Within r2SCAN, an O atom (bonded to 2 In and 1 Ga; 2.80 Å from the defect) at interstitial H (charge -1; as a hydroxyl; nearest metals In at 2.6 Å, Ga at 2.7 Å, In at 2.7 Å, In at 3.1 Å and Zn at 3.2 Å) in amorphous In-Ga-Zn oxide (In:Ga:Zn = 10:1:1) (remark: not checked against measurements; a learned potential made the glass; metals trap two of the electrons, and in HSE06 such forms are almost never as stable as charge +1; includes a lasting rearrangement of the glass; without the cell's charged background, about 0.2 eV higher per unit of positive charge; with the core hole its sign may differ) is found to have an O 1s binding energy shift without final-state effects, relative to the O average in the defect-free film of -0.18 eV and an initial-state chemical shift of the O 1s XPS binding energy from the same atom's defect-free value of -0.23 eV.